First-principles data

* Hf2=O• dangling bond near the a-HfO2/1L WS2 interface, z = 1.2 Å into amorphous HfO2, with z = 0 at interface 1: HISS (remark: one site in one model; one charge is only metastable; the glass itself may hold the carrier; the same calculation in HSE06 missed its lab check) energy separation from the monolayer WS2 VBM up to the (+1/-1) transition level -0.07 eV, energy separation from the monolayer WS2 VBM up to the (0/-1) transition level -0.27 eV